- Sr₂TiGeO₆ (Fm3̄m, no. 225), substitutional chlorine on the oxygen site, site fraction 1/24: r2SCAN computed widest gap near the Fermi level 2.923 eV, computed gap between filled and empty levels 0.000 eV